First-principles data

formula; case; theory; remark; ⁹¹Zr isotropic hyperfine coupling constant [MHz]
monoclinic ZrO2; Al(Zr)-Ga(Zr) associate, charge -1, spin 1/2, about C1 symmetry, nucleus: Zr with 7 O at 2.03 to 2.29 Å, 2.23 Å from the atom with the most spin; r2SCAN on HSE06 geometries; "this charge is never the stable one; the isotropic part is numerically unsure by about 3 MHz; the isotropic part lacks core polarization; in a test radical the isotropic part was over 25% off the all-electron value"; 7.28